Computed values

r²SCAN run on largely disordered LaZr on a ZrO2 substrate (remark: a learned potential made the glass) finished: work function of the parted electrode = 2.842 eV, unrelaxed work of separation = 4.680 J/m²